r2SCAN run on monoclinic BaScCuTe3 in P21/m finished: mean distance between the barium site and the 10 closest atoms = 3.618 Å